First-principles data

According to DFT-r2SCAN, InPtLu (No. 189) has a length of lattice vector a of 7.578 angstrom and a unit-cell edge length c of 3.758 angstrom. At the RPBE ΔSCF on r²SCAN+rVV10 geometries level, an O atom (bonded to C, and to Ir of the surface) of intact adsorbed CF3COOH on Ir(111) surface with a 1/4 ML (2×2) oxygen overlayer in fcc hollow sites (adsorbate coverage of 0.98 per nm²) (remark: its lab check passed, but had no case like this; at best metastable, as a reacted form is lower; a bond of the surface opens) shows an E$_B$(O 1s) (E$_F$ = 0, calibrated to one experimental line) of 530.38 eV. At the r²SCAN+rVV10 level, Sn-substituted Hf$_{0.5}$Zr$_{0.5}$O$_2$ (monoclinic, P21/c) with a Sn cation fraction of 18.8% (fully relaxed, single Hf$_{13}$Zr$_{13}$Sn$_6$O$_{64}$ SQS) shows an average Bader charge per Sn atom of 2.60 e, an average Bader charge per Hf atom of 2.73 e, an average Bader charge per Zr atom of 2.69 e and an average Bader charge per O atom of -1.34 e. According to PBEsol ΔSCF on r²SCAN+rVV10 geometries, a surface Co atom (bonded to 7 Si, and to Co of the adsorbate; 0.7 Å below the adsorbate-free surface's top heavy atom) beside reacted Co(CO)3(NO) (split into C2CoNO3 (on Co and Si) and CO (on Co)) on adsorbate-free CoSi$_2$(111) cut to expose an intact Si-Co-Si sandwich layer (adsorbate coverage of 0.91 per nm²) (remark: its lab check passed, but had no case like this; its calibration, in a metal, may not carry over; other products may be lower) has an E$_B$(Co 2p3/2) (E$_F$ = 0, calibrated to one experimental line) of 778.37 eV. At the transition-state theory on r²SCAN+rVV10 level, MoCl5 adsorbed on a full inhibitor layer of tris(dimethylamino)(methyl)silane (bound by SiMe(NMe2)3 + H* → SiC5H15N2* + C2H7N; 1.4 per nm²), less one molecule per cell, on amorphous SiO2 with 4.1 OH per nm² (1.45 nm² cell, gas at 10 Pa) (remark: not checked against measurements; one patch of a glass that a learned potential made; the slab has a lower form; with estimated vibrations) shows a log10(equilibrium coverage) of the molecularly adsorbed species at 400 °C, as a fraction of sites and with reactions neglected of -4.7. According to r²SCAN+rVV10, In-doped wurtzite AlN with In on 25% of cation sites, filling adjacent (0001) planes one after another (σ = 0, Al$_{36}$In$_{12}$N$_{48}$ supercell) has a mean Z* of In normal to the c axis of 2.74 e, a mean BEC of In along c of 2.27 e, a mean Z* of Al normal to the c axis of 2.53 e, a mean BEC of Al along c of 2.93 e, a mean Z* of N normal to the c axis of -2.58 e and a mean BEC of N along c of -2.76 e. According to CCSD(T)//ωB97X-D3(BJ), the gas-phase ion-pair formation e⁻ + MoO(OMe) → MoO⁻ + OCH3⁺ (rearranged) + e⁻ (remark: not checked against measurements; some of this molecule's thresholds have a large triples correction; a ground state's spin is unsure) has an E$_{th}$ (thermochemical, 0 K) of 10.53 eV. At the PBE0-D3(BJ)//ωB97X-D3(BJ) level, the electron-induced heterolytic cleavage SFCl → SCl⁺ + F⁻ in the gas phase (remark: not checked against measurements) shows an E$_{th}$ (thermochemical, 0 K) of 9.74 eV. According to PBE0-D3(BJ)//ωB97X-D3(BJ), dissociative attachment of a free electron to an isolated CaF molecule producing Ca and F⁻ (remark: not checked against measurements) has an E$_{th}$ (thermochemical, 0 K) of 2.30 eV. At the transition-state theory on HSE06-D3(BJ)//r²SCAN+rVV10 level, the reaction O-H* + HfCl4 → O-HfCl3* + HCl (first ligand exchange) on hydroxylated α-Al2O3(0001), with 5.1 terminal OH and 5.1 bridging OH per nm² (1.37 nm² cell) (remark: r2SCAN+rVV10 missed its lab check on barriers; a higher saddle may lie on the way; other bonds change too) shows a lg(k/s⁻¹) for passage over the barrier from the adsorbed state at 100 °C of -6.9, a lg(k/s⁻¹) for passage over the barrier from the adsorbed state at 200 °C of -2.9, a lg(k/s⁻¹) for passage over the barrier from the adsorbed state at 300 °C of -0.3 and a lg(k/s⁻¹) for passage over the barrier from the adsorbed state at 400 °C of 1.6. According to r²SCAN+rVV10, WF$_6$ on clean Rh(111) (adsorbed without dissociation, 1.01/nm²) (remark: this method missed its lab check) has an energy of adsorption, negative when adsorption is favorable of -0.76 eV. According to LAK on r²SCAN geometries, an O atom (bonded to 3 Ga at 1.89 to 1.92 Å) in low-density a-InGaZnO$_4$ model with ρ = 5.53 g·cm⁻³ (defect-free, melt-quenched sample 4) (remark: such values missed their lab check; a learned potential made the glass) has a C_Q (e²qQ/h) of ¹⁷O of 5.18 MHz. According to ωB97M-V/SMD//B3LYP-D4, Si–N scission by H$_3$PO$_4$(aq) at Si(NH$_2$)$_2$-NH in cyclo-Si(NH$_2$)$_2$NH(SiH$_2$NH)$_2$ (Si3N4 cluster model) (3 additional explicit water molecules, 1 M etchant, associative mechanism) (remark: this method missed its lab check; ωB97M-V's Si-N barriers are far below those from measured etch rates) has a ΔG‡ component at 25 °C from the electronic energy in vacuum of 39.2 kJ/mol, a continuum solvation correction ΔΔG_solv to the free-energy barrier at 25 °C of -30.9 kJ/mol, a vibrational zero-point term in the activation Gibbs energy at T = 25 °C of 0.8 kJ/mol, a thermal enthalpy term ΔH‡_therm of the Gibbs energy of activation at 25 °C of -2.0 kJ/mol and an entropy term (-TΔS) of the free energy barrier at 25 °C of 6.8 kJ/mol. At the harmonic transition-state theory on RPBE//rev-vdW-DF2 level, the reaction CH* → C* + H* on Si-terminated NbSi2(10-12) shows a log10 k$_f$(200 °C) in s⁻¹ of -3.0, a log10 k$_f$(300 °C) in s⁻¹ of -0.1, a log10 k$_f$(400 °C) in s⁻¹ of 1.9 and a log10 of the reverse rate constant in s⁻¹ at 300 °C, per site at unit coverages of 5.2. According to scalar-relativistic MP2, an isolated system of one neutral scandium atom and one neutral ruthenium atom (lowest state found, referenced to the free atoms) (remark: not checked against measurements) has an interatomic potential at 0.7 Å of 525.4 eV, an interatomic potential at 0.8 Å of 297.5 eV, an interatomic potential at 0.9 Å of 171.0 eV, an interatomic potential at 1 Å of 99.70 eV, an interatomic potential at 1.1 Å of 57.55 eV and an interatomic potential at 1.2 Å of 31.59 eV. According to harmonic transition-state theory on RPBE//rev-vdW-DF2, the reaction Mo((CH3)3CN)2(NH)* → Mo((CH3)3CN)(NH)* + (CH3)3CN* on Mo/N-terminated β-Mo2N(001) (remark: the program warned about an electronic state) has a log10 k$_f$(200 °C) in s⁻¹ of -0.8, a log10 k$_f$(300 °C) in s⁻¹ of 1.6, a log10 k$_f$(400 °C) in s⁻¹ of 3.2 and a log10 of the reverse rate constant in s⁻¹ at 300 °C, per site at unit coverages of 0.7.